Simulation summary

HSE06 gives substitutional N on the O site paired with substitutional Zr on the Ga site in monoclinic Ga2O3 a metastable (+4/+3) level relative to the valence band maximum of 0.91 eV and a metastable (+4/+3) level's depth below the conduction band minimum of 3.28 eV.
r2SCAN gives Nb on Zr's site next to a vacancy of Zr in monoclinic ZrO2 in P21/c (remark: the host may rearrange around Nb_Zr–v_Zr(0)) a metastable acceptor ionization energy (0/-1) of 1.37 eV.